Simulation summary

Formula	Case	Theory	Mean length of its O-Ti bonds to the surface (before the kick) [Å]	Bader charge of the kicked O (before the kick) [e]	Mean Bader charge of the Ti bonded to it (before the kick) [e]
bare anatase TiO2(001)	recoil ejection of O from the surface, O recoil perpendicular to and away from the surface, site 0.92 Å below the outermost atom, 3 O–Ti surface bonds, cell area 1.28 nm², 0 K	r2SCAN meta-GGA	1.95	-1.15	2.24